cobalt germanide (Co₇Ge₂) (C2/m), (001) surface plane / r²SCAN / surface energy σ 1.02 J/m²
Ni5Be4Si2 (Immm), (001) surface, no spin / LDA / surface energy σ 2.39 J/m²
ordered BeSiSb₀.₅As₁.₅ (C2), (20-1) surface plane / r²SCAN / surface energy σ 0.97 J/m²
Zr15Ag2Hg2Sb (R-3c), (11-23) surface / r2SCAN+rVV10 / surface energy σ 2.07 J/m²
CrVO5 (P21/m), (110) surface / r2SCAN+U+rVV10 / surface energy σ 0.54 J/m²
nickel zinc silicide (NiZnSi) (F-43m), (110) surface plane, non-spin-polarized / r²SCAN / surface energy σ 1.48 J/m²
Sr4Sc13Hf6In5C8O4 (I4/mmm), (001) surface / r²SCAN / surface energy σ 0.36 J/m²
europium platinum oxide (Eu₂Pt₂O₇) (Fd-3m), (331) surface plane / r²SCAN / surface energy σ 1.51 J/m²
tantalum tungsten silicide (Ta₇WSi₁₆) (F222), (311) surface plane / r²SCAN / surface energy σ 2.17 J/m²
Cu4Sc5Zr10N20 (C2/m), (001) surface / r²SCAN / surface energy σ 1.01 J/m²
zirconium tungsten carbide (Zr₂WC₃) (C2/m), (10-1) surface plane / r²SCAN / surface energy σ 1.50 J/m²
ScTaRe3Al (P63mc), (10-11) surface / r²SCAN / surface energy σ 2.81 J/m²
F₆GaKNaTl (P4₂/mmc), (210) surface plane / r²SCAN / surface energy σ 0.47 J/m²
AsS₆Sc₅ (P1), (-112) surface plane / r²SCAN / surface energy σ 0.59 J/m²
cobalt nickel silicide (Co₃NiSi₄) (Pm), (10-1) surface plane / r²SCAN / surface energy σ 2.26 J/m²
CsTi2TaS6 (P-6c2), (11-22) surface / r²SCAN / surface energy σ 0.36 J/m²
Y-Sc-Ru compound YScRu₂ (Fm-3m), (111) surface plane / r²SCAN / surface energy σ 1.91 J/m²
AgCrK₇O₄₈Te₇V₈ (P3), (01-11) surface plane, non-spin-polarized / r²SCAN / surface energy σ 0.36 J/m²
ordered SrMg₀.₅Hg₀.₅PF (P-4m2), (112) surface plane / r2SCAN+rVV10 / surface energy σ 0.95 J/m²
lanthanum magnesium oxide (La₃MgO) (Pm-3m), (100) surface plane / r2SCAN+rVV10 / surface energy σ 0.99 J/m²
N₂NiO₆ (P2₁/c), (011) surface plane / r2SCAN+U+rVV10 / surface energy σ 0.50 J/m²
Y-Pt-Al compound YPt₂Al (P6₃/mmc), (10-13) surface plane / r²SCAN / surface energy σ 1.46 J/m²
calcium cobalt silicide (CaCoSi₂) (Pbcm), (120) surface plane, non-spin-polarized / r²SCAN / surface energy σ 1.32 J/m²
strontium bromide (SrBr₂) (Pa-3), (221) surface plane / r2SCAN+rVV10 / surface energy σ 0.35 J/m²
tantalum molybdenum nitride (Ta₈MoN₁₅) (C2/m), (110) surface plane / r²SCAN / surface energy σ 1.62 J/m²
Ti-W-Ru compound Ti₇WRu₆ (R-3), (13-41) surface plane / r²SCAN / surface energy σ 3.05 J/m²
YGa2 (P6/mmm), (10-11) surface / r²SCAN / surface energy σ 1.12 J/m²
Zr-Sn compound ZrSn₂ (Cmcm), (151) surface plane / r²SCAN / surface energy σ 0.98 J/m²
O₂STh₂ (P-3m1), (10-13) surface plane / GGA-PBEsol / surface energy σ 1.02 J/m²
cesium palladium rhodium oxide (CsPd₂Rh₂O₈) (C2/m), (10-1) surface plane / r²SCAN / surface energy σ 0.97 J/m²
calcium molybdenum oxide (CaMoO₃) (Pnma), (010) surface plane / r²SCAN / surface energy σ 1.33 J/m²
cesium sodium yttrium bromide (Cs₂NaYBr₆) (R-3m), (01-12) surface plane / r²SCAN / surface energy σ 0.12 J/m²